optB88-vdW run on Cr6 Hf2 Ta3 Zr1 in Cmmm, orthorhombic finished: magnetization M = 0.5 μ_B/atom
TM run on Ag5 Rh1 in P4/mmm, tetragonal finished: magnetization M = 0.1 μ_B/atom
PBEsol run on Hf2ZrCo3Ni3Ga3 in Imm2 finished: magnetization M = 0.1 μ_B/atom
PBEsol run on MnCo4Cd2In in Pmmm, on the lattice of MnCo4Al2In (remark: doubtful) finished: magnetization M = 0.6 μ_B/atom